Simulation summary

| compound | symmetry | system | method | remark | equilibrium activation energy of diffusion by W vacancies, from its most stable site (W-rich) [eV] | equilibrium activation energy of diffusion by W vacancies, from its most stable site (C-rich) [eV] |
|---|---|---|---|---|---|---|
| WC | P-6m2 | solute Ti atoms, chemical-potential range limited by precipitation of the pure elements or by vacancies forming spontaneously, without other compounds as competing phases | optB86b-vdW on r2SCAN geometries | the same calculation in r2SCAN missed its lab check; may not be converged with the cell's size; this route is in doubt | 9.96 | 9.47 |